{"compound": "GeSi7", "space_group": "P-4m2", "system": "-4.5% uniaxial strain along [001], other dimensions held", "method": "r²SCAN", "average nearest-neighbor distance [angstrom]": 2.327, "distance from germanium to the closest atom in its first coordination shell [angstrom]": 2.353, "longest Ge bond length in the first coordination shell [angstrom]": 2.353}
{"compound": "hexagonal AuCu₅", "space_group": "P-62m, #189", "system": "lattice parameters set to AuZn₅ values", "method": "r²SCAN", "average nearest-neighbor distance [angstrom]": 2.695, "mean bond length between the Cu site and its 12 nearest neighbours [angstrom]": 2.733}
{"compound": "rhombohedral LaOsH₆", "space_group": "R-3m, #166", "system": "lattice parameters set to ThOsH₆ values", "method": "r²SCAN", "average nearest-neighbor distance [angstrom]": 1.790, "mean bond length between the La site and its 12 nearest neighbours [angstrom]": 2.515}
{"compound": "rutile niobium dioxide", "system": "lattice parameters set to MoO₂ values", "method": "GGA-PBEsol", "average nearest-neighbor distance [angstrom]": 1.979, "mean bond length between the Nb site and its 6 nearest neighbours [angstrom]": 2.018}
{"compound": "cubic MnZn₁₂", "space_group": "Im-3, #204", "system": "lattice parameters set to MnAl₁₂ values", "method": "GGA-PBEsol", "average nearest-neighbor distance [angstrom]": 2.663, "mean bond length between the Zn site and its 11 nearest neighbours [angstrom]": 2.769}
{"compound": "monoclinic Ga₄Al₄P₃As₅", "space_group": "Cm, #8", "system": "lattice parameters set to In₄Al₄P₃As₅ values", "method": "r²SCAN", "average nearest-neighbor distance [angstrom]": 2.499, "mean bond length between the Ga site and its 4 nearest neighbours [angstrom]": 2.525}
{"compound": "rhombohedral Pb₃CdSnS₅", "space_group": "R3m, #160", "system": "uniaxial [0001] strain of +1%, laterally clamped", "method": "HSE", "average nearest-neighbor distance [angstrom]": 2.896, "distance from tin to the closest atom in its first coordination shell [angstrom]": 2.901, "longest Sn bond length in the first coordination shell [angstrom]": 2.926}
{"compound": "tetragonal SrSnSSe", "space_group": "P4/mmm, #123", "system": "lattice parameters set to SrPbSSe values", "method": "HSE", "average nearest-neighbor distance [angstrom]": 3.046, "mean bond length between the Sn site and its 6 nearest neighbours [angstrom]": 3.058}
{"compound": "wurtzite gallium nitride", "system": "+4.5% shear deformation between [11-20] and [1-100]", "method": "r²SCAN", "average nearest-neighbor distance [angstrom]": 1.938, "distance from gallium to the closest atom in its first coordination shell [angstrom]": 1.938, "longest Ga bond length in the first coordination shell [angstrom]": 1.955}
{"compound": "monoclinic PbCdSn₂Se₄", "space_group": "P2/m, #10", "system": "+1.6% biaxial strain parallel to (001), zero out-of-plane strain", "method": "r²SCAN", "average nearest-neighbor distance [angstrom]": 2.991, "distance from cadmium to the closest atom in its first coordination shell [angstrom]": 2.957, "longest Cd bond length in the first coordination shell [angstrom]": 2.958}
{"compound": "CuAl2-type Ta2Ni", "space_group": "I4/mcm", "system": "+2% biaxial strain in the (100) plane, other dimensions held", "method": "r²SCAN", "average nearest-neighbor distance [angstrom]": 2.588, "distance from tantalum to the closest atom in its first coordination shell [angstrom]": 2.647, "longest Ta bond length in the first coordination shell [angstrom]": 3.352}
{"compound": "tetragonal CdIn₂SnN₄", "space_group": "I-42m, #121", "system": "lattice parameters set to CdIn₂GeN₄ values", "method": "r²SCAN", "average nearest-neighbor distance [angstrom]": 2.064, "mean bond length between the Sn site and its 4 nearest neighbours [angstrom]": 2.020}
{"compound": "monoclinic KNaMg₂Ge₄O₁₀F₂", "space_group": "C2/m, #12", "system": "lattice parameters set to KNaMg₂Si₄O₁₀F₂ values", "method": "r²SCAN", "average nearest-neighbor distance [angstrom]": 1.841, "mean bond length between the Ge site and its 4 nearest neighbours [angstrom]": 1.736}
{"compound": "tetragonal Rb₂SrMgSb₂", "space_group": "P-4m2, #115", "system": "lattice parameters set to Rb₂CaMgSb₂ values", "method": "r²SCAN", "average nearest-neighbor distance [angstrom]": 3.312, "mean bond length between the Sr site and its 4 nearest neighbours [angstrom]": 3.124}
{"compound": "Ti4N", "space_group": "Pm-3m", "system": "on the lattice of Zr4N", "method": "r²SCAN", "average nearest-neighbor distance [angstrom]": 2.469, "average Ti-site bond length (first coordination sphere) [angstrom]": 2.909}
{"compound": "KCoTe2", "space_group": "R3m", "system": "on the lattice of KCoSe2", "method": "r²SCAN", "average nearest-neighbor distance [angstrom]": 2.649, "mean bond length between the Te site and its 3 nearest neighbours [angstrom]": 2.481}
{"compound": "hexagonal tantalum ditelluride", "space_group": "P6₃/mmc, #194", "system": "lattice parameters set to VTe₂ values", "method": "r2SCAN+rVV10", "average nearest-neighbor distance [angstrom]": 2.779, "mean bond length between the Ta site and its 6 nearest neighbours [angstrom]": 2.779}
{"compound": "rhombohedral SrBi₂ZrO₆", "space_group": "R-3, #148", "system": "lattice parameters set to CaBi₂ZrO₆ values", "method": "r²SCAN", "average nearest-neighbor distance [angstrom]": 2.174, "mean bond length between the Sr site and its 6 nearest neighbours [angstrom]": 2.428}
{"compound": "MgHg3S4", "space_group": "P3m1", "system": "+2.25% shear strain between [1-100] and [0001]", "method": "HSE", "average nearest-neighbor distance [angstrom]": 2.522, "distance from magnesium to the closest atom in its first coordination shell [angstrom]": 2.463, "longest Mg bond length in the first coordination shell [angstrom]": 2.494}
{"compound": "orthorhombic Hf₃VSi₄", "space_group": "Pmmm, #47", "system": "lattice parameters set to Ti₃VSi₄ values", "method": "r²SCAN", "average nearest-neighbor distance [angstrom]": 2.557, "mean bond length between the Hf site and its 12 nearest neighbours [angstrom]": 2.728}
{"compound": "orthorhombic SrCuYS₃", "space_group": "Cmcm, #63", "system": "lattice parameters set to SrCuBiS₃ values", "method": "HSE", "average nearest-neighbor distance [angstrom]": 2.535, "mean bond length between the Y site and its 6 nearest neighbours [angstrom]": 2.769}
{"compound": "orthorhombic InGa₂Si", "space_group": "Pmmm, #47", "system": "lattice parameters set to InGa₂Al values", "method": "r²SCAN", "average nearest-neighbor distance [angstrom]": 2.805, "mean bond length between the Si site and its 12 nearest neighbours [angstrom]": 2.838}
{"compound": "monoclinic magnesium pyrovanadate", "space_group": "C2/m, #12", "system": "-1.5% biaxial strain parallel to (100), zero out-of-plane strain", "method": "r²SCAN", "average nearest-neighbor distance [angstrom]": 1.763, "distance from magnesium to the closest atom in its first coordination shell [angstrom]": 2.027, "longest Mg bond length in the first coordination shell [angstrom]": 2.168}
{"compound": "trigonal PbHg₅S₂Te₄", "space_group": "P3m1, #156", "system": "lattice parameters set to CdHg₅S₂Te₄ values", "method": "r²SCAN", "average nearest-neighbor distance [angstrom]": 2.711, "mean bond length between the Pb site and its 4 nearest neighbours [angstrom]": 3.072}